Simulation summary

1. one C atom on free-standing graphene with a V6 pore formed by removing one hexagonal ring, as landed: r²SCAN+rVV10 largest antiparallel local magnetic moment (magnitude, within the PAW sphere) 0.57 μB, largest absolute atomic moment inside the PAW augmentation sphere 0.80 μB
2. one N2 molecule on suspended monolayer 1H-MoS2 with a vacancy of one Mo atom and all six S atoms bonded to it, chemisorbed: HSE06-D3(BJ) on r²SCAN+rVV10 geometries (remark: one such state, which may not be the lowest) largest antiparallel local magnetic moment (magnitude, within the PAW sphere) 0.89 μB, largest absolute atomic moment inside the PAW augmentation sphere 1.05 μB, computed E_LUMO − E_HOMO at Γ (74 sheet atoms per periodic cell) 0.89 eV